With r²SCAN, we obtain for the (110) face of Al2SSe2 in Imm2 (10.8 Å film) a computed E_gap of 2.8 eV.
Calculations on a neutral Al vacancy (site 2 of 3) in TiRu6Al5 in I4/mmm (24-atom cell) with vdW-DF-cx (remark: doubtful) yield an electronic density of states near the Fermi level (within about 0.4 eV) of 0.854 states/eV per atom.
Calculations on the neutral Rh self-interstitial (Rh_i) in intermetallic La2Rh4InSn3 in P-4m2 (30-atom cell, from the pure elements) with r²SCAN (remark: doubtful: it includes the strain energy of another functional's geometry) yield an energy of formation of 0.7 eV.
With HSE, we obtain for intermetallic RuCuAl2 in Fm-3m a computed E_gap of 0.0 eV.